Calculated properties

cyclo-C(CH2CH3)(O)CHCCHCH adsorbed on Ir(100)
functional: rev-vdW-DF2
remark: this method missed its lab check
formation energy (against CH4(g), H2O(g) and H2(g)): 5.84 eV

Al(acac)* on Rh(100), acac: acetylacetonate
functional: optB88-vdW//rev-vdW-DF2
remark: the same calculation in rev-vdW-DF2 missed its lab check
formation energy (against Al(s), CH4(g), H2O(g) and H2(g)): 1.22 eV

CH2CCHC adsorbed on Al/Ru-terminated RuAl(110)
functional: rev-vdW-DF2
remark: this method missed its lab check
formation energy (against CH4(g) and H2(g)): 4.26 eV

SiHI2 surface species on ScSi(010) with Sc and Si in the topmost layer (axis lengths c < a < b)
functional: r²SCAN+rVV10//rev-vdW-DF2
remark: the same calculation in rev-vdW-DF2 missed its lab check; some starts fell apart, so it may be short-lived
formation energy (against HI(g), SiH4(g) and H2(g)): -3.96 eV

SiHCl2 on Si-terminated tetragonal MoSi2(112) with 8.1 preadsorbed Cl atoms per nm², 1.24 nm² surface supercell
functional: optB88-vdW//rev-vdW-DF2
remark: the same calculation in rev-vdW-DF2 missed its lab check on clean surfaces; the surface itself rearranges; the layer rearranges into a lower form than its reference; the layer has a lower arrangement that the search missed; may include a further rebuilding of the surface
formation energy (against HCl(g), SiH4(g) and H2(g)): -1.07 eV

interstitial H near the interface of Al2SiO5 on GaN(0001), 2.3 Å into the amorphous Al2SiO5 from interface 2, the N face, (000-1), of GaN against Al2SiO5, bonded to 2 O at charge +1, bonded to 1 Al at charge -1, Fermi level at the VBM of GaN, against H2 molecules
functional: r²SCAN
remark: one site in one model; the H stays a proton, with its electrons on the stack's own atoms; not checked against measurements
formation energy (charge 0): 2.01 eV

atomic O adsorbed on Ru(10-15) precovered with 2.2 tmm per nm², 1.35 nm² cell, tmm: trimethylenemethane
functional: optB88-vdW//rev-vdW-DF2
remark: the same calculation in rev-vdW-DF2 missed its lab check on clean surfaces; the layer rearranges into a lower form than its reference; the search may have missed a lower arrangement of the layer
formation energy (against H2O(g) and H2(g)): -0.92 eV
change in adsorption energy from the clean surface (positive if weaker): -0.09 eV

N(CH3)2 adsorbed on Si-terminated TaSi2(10-12) precovered with 11.8 Si per nm², 1.53 nm² cell
functional: rev-vdW-DF2
remark: this method missed its lab check on clean surfaces
formation energy (against CH4(g), NH3(g) and H2(g)): 0.75 eV
change in adsorption energy from the clean surface (positive if weaker): 0.15 eV

SiI2N(C(CH3)(NCH(CH3)2))(CH(CH3)2) adsorbed on Co/Si-terminated CoSi2(110)
functional: RPBE//rev-vdW-DF2
remark: the same calculation in rev-vdW-DF2 missed its lab check
formation energy (against CH4(g), NH3(g), SiH4(g), HI(g) and H2(g)): 7.24 eV